First-principles data

When a (010)-oriented surface of Ge2N4Si (space group P2_1/m) (film thickness 7.6 Å) is calculated with HSE06@PBE, the valence band maximum below the vacuum level is 6.7 eV.
We ran r2SCAN+D3(BJ) on a nanosheet of tellurobismuthite (Bi2Te3) (1-layer) and found that its valence band maximum below the vacuum level is 5.6 eV. Experiment gives Bi2Te3 (R-3m) an ionisation energy of 5.3 eV (photoemission threshold).